First-principles data

Within r2SCAN, the (001) surface of Sr₁₆AlRh₇Ta₈O₄₈ [I4/m] is found to have a surface formation energy of 1.41 J/m^2.